Calculated properties

DFT-PBE predicts that AuPt in P4/mmm, No. 123 (1 + 1 superlattice) has an orientationally averaged unscreened plasma frequency of 6.694 eV, an intraband plasma energy for polarisation parallel to the basal plane of 6.880 eV, a Drude ħω_p (c-axis component) of 6.306 eV, an orientation-averaged ρλ product of 7.838 10⁻¹⁶ Ω m², an in-plane ρλ product of 7.190 10⁻¹⁶ Ω m² and a ρλ along the c-axis of 9.565 10⁻¹⁶ Ω m².
DFT-PBEsol gives face-centered cubic Pd an orientationally averaged unscreened plasma frequency of 7.460 eV and an orientation-averaged ρλ product of 4.083 10⁻¹⁶ Ω m². In the lab, it shows a plasma energy of 6.5 eV (crystalline, Drude range up to 0.16 eV, damping 0.16 eV, optical).
DFT-PBE predicts that B2 CuPd (1 + 1 superlattice) has an orientationally averaged unscreened plasma frequency of 5.702 eV and an orientation-averaged ρλ product of 9.702 10⁻¹⁶ Ω m².